DFT results

According to r2SCAN, the (101) surface plane of CuGe2Hf (space group P4/nmm, tetragonal) (10.4 Å film) has a γ_surf of 1.68 J/m2. At the PBEsol level, the (110) surface plane of monoclinic Pt3Si (13.6 Å film) shows a γ_surf of 1.65 J/m2. At the r2SCAN level, the (10-10) surface plane of MoPt5 (space group P-62m, hexagonal) (12.4 Å film) shows a γ_surf of 2.07 J/m2. According to LDA, the (100) surface plane of ClLaSe (space group Pnma, orthorhombic) (11.3 Å film) (remark: doubtful: it includes the strain energy of another functional's geometry) has a γ_surf of 0.90 J/m2. According to MS2, the (110) surface of Ca2Ta2O7 (space group C2/m) (16.3 Å film) (remark: doubtful: it includes the strain energy of another functional's geometry) has a γ_surf of 0.80 J/m2. At the PBEsol level, the (100) surface plane of β-SiZr (space group Cmcm, orthorhombic) (5.6 Å film) shows a γ_surf of 2.51 J/m2. According to PBEsol, the (110) surface plane of Cl2KRb (space group Fm-3m, cubic) (5.4 Å film) has a γ_surf of 0.19 J/m2. At the SCAN level, the (10-10) surface plane of IrNaS2 (space group P-3m1, trigonal) (15.7 Å film) (remark: doubtful: it includes the strain energy of another functional's geometry) shows a γ_surf of 0.93 J/m2. At the LDA level, the (100) surface plane of BiO3Sc (space group Pnma, orthorhombic) (5.8 Å film) (remark: doubtful: it includes the strain energy of another functional's geometry) shows a γ_surf of 1.18 J/m2. At the r2SCAN+SOC level, the (100) surface plane of BeHgS2 (space group Pmn21, orthorhombic) (7.4 Å film) (remark: doubtful: it includes the strain energy of another functional's geometry) shows a γ_surf of 0.29 J/m2. At the PBEsol level, the (100) surface of CoGe2 (space group C2/m) (3.6 Å film) shows a γ_surf of 1.28 J/m2. At the rev-vdW-DF2 level, the (11-20) surface plane of AlBiS2 (space group R-3m, rhombohedral) (7.0 Å film) (remark: doubtful: it includes the strain energy of another functional's geometry) shows a γ_surf of 0.50 J/m2. According to PBEsol, the (110) surface of Sc5Co4Ga (space group P4/mmm) (6.6 Å film) has a γ_surf of 1.80 J/m2. According to PET-MAD-S 1.6 (machine-learned potential), the (110) surface plane of Al4PdSi (space group I41/amd, tetragonal) (10.5 Å film) has a γ_surf of 1.19 J/m2. According to PBEsol, the (110) surface of CsCl-type NpAs (space group Pm-3m) (12.1 Å film) has a γ_surf of 1.10 J/m2. At the BEEF-vdW level, the (110) surface of TiMnRhCo (space group F-43m) (4.2 Å film) (remark: doubtful: it includes the strain energy of another functional's geometry) shows a γ_surf of 1.99 J/m2.